Calculated properties

With r²SCAN, we obtain for Au2CuFrSe2 in C2/m, no. 12 a formation energy of -0.52 eV atom⁻¹.

Calculations on Al2Co6Y3Zr in R3m, no. 160 with PBEsol yield a v_L (polycrystal) of 5.246 km/s, a transverse sound velocity v_t of the polycrystalline aggregate of 2.660 km/s and a Debye temperature from elastic constants of 359.9 K.